When rock-salt lead(II) selenide is calculated with PET-MAD-S 1.6 (machine-learned potential), the longitudinal wave velocity of the polycrystalline aggregate is 3.088 km/s, the isotropic aggregate VS is 1.651 km/s and the θD^el is 177.5 K. In experiments on it, the longitudinal speed of sound is 3220 m/s (NaCl type), the transverse speed of sound is 1750 m/s (300 K, ultrasonic pulse-echo) and the Debye temperature is 141 K (rock-salt).
We ran rigid-ion Morse (force field) on rock-salt zinc(II) oxide and found that its longitudinal wave velocity of the polycrystalline aggregate is 6.784 km/s, its isotropic aggregate VS is 3.912 km/s and its θD^el is 620.4 K. When ZnO (P63mc) is measured, the longitudinal speed of sound is 6340 m/s, or 6.34 km/s and the transverse speed of sound is 2.945 km/s (300 K). When ZnO (wurtzite, P63mc) is measured, the Debye temperature is 416 K (calorimetric, low-temperature limit).
We ran PBEsol on AgCo2 [I4/mmm] and found that its longitudinal wave velocity of the polycrystalline aggregate is 5.112 km/s, its isotropic aggregate VS is 2.636 km/s and its θD^el is 377.9 K.
When Cd3SSeTe [Cm] is calculated with PBE, the longitudinal wave velocity of the polycrystalline aggregate is 3.451 km/s, the isotropic aggregate VS is 1.668 km/s and the θD^el is 178.8 K.